Simulation summary

According to HSE, a Bi(Po) center in cubic Cs2PoI6 in Fm-3m, no. 225 (1 in 4) (remark: doubtful: it includes the strain energy of another functional's geometry) has a substitution energy E_sub of 0.22 eV.
According to SG4, the (110) surface of monoclinic Mn3Co2 in C2/m, no. 12 (8.8 Å film) (remark: doubtful) has a mean density of states in a window of roughly ±0.2 eV centred on E_F of 1.677 states/eV per atom.